Simulation summary

formula  symmetry  system  functional  remark  result
Cl5 Cs2 F1 Pb2  Amm2, No. 38  -  DFT-PBE  -  volume 34.3 Å³/atom
indium  -  (111) slab, thickness ≈ 9 Å  DFT-PBEsol  doubtful  density of states at the Fermi level 0.306 states/eV per atom
Br2 K2 O1 Rb2  Imm2, No. 44  -  DFT-PBE  -  energy of formation -1.48 eV/atom
S2 Se1 Zn3  P3m1, No. 156  Cd(Zn) (site 6 of 6), site fraction 1/18  HSE06@PBE  -  calculated widest gap near the Fermi level 2.398 eV; calculated gap between filled and empty levels 2.398 eV